Computed values

Q: What does HSE06 hybrid DFT give for monoclinic PbSn2S2I2 (C2/m, no. 12)?
A: The excess enthalpy over a mechanical mixture of C2/m Pb3S2I2 and C2/m Sn3S2I2 is -9.417 meV atom⁻¹.